Simulation summary

orthorhombic copper silver sulfide (Cmcm, orthorhombic), Zn<sub>Cu</sub>, substitution level 1/8 by GGA-PBE -> a-axis lattice constant 3.936 Å, b lattice parameter 6.907 Å, cell parameter along the c axis 8.728 Å, mean distance between the dopant and its 3 nearest neighbours 2.320 Å, ΔV<sub>atom</sub>/V<sub>atom</sub> 3.141 %
monoclinic SnSi<sub>4</sub>C<sub>2</sub>Ge<sub>3</sub> (Cm, monoclinic) by r²SCAN -> a-axis lattice constant 12.22 Å, b lattice parameter 3.660 Å, cell parameter along the c axis 9.003 Å
Pb6S5Se (P2/m), Ge substituting for Pb (site 1 of 4), 1 in 12 by r²SCAN -> a-axis lattice constant 7.334 Å, b lattice parameter 4.268 Å, cell parameter along the c axis 10.34 Å, mean distance between the dopant and its 6 nearest neighbours 2.932 Å, ΔV<sub>atom</sub>/V<sub>atom</sub> -0.473 %
chalcopyrite zinc germanium diarsenide (I-42d, tetragonal), Al<sub>Zn</sub>, substitution level 1/8 by r²SCAN -> a-axis lattice constant 5.701 Å, cell parameter along the c axis 11.25 Å, mean distance between the dopant and its 4 nearest neighbours 2.473 Å, ΔV<sub>atom</sub>/V<sub>atom</sub> 1.304 %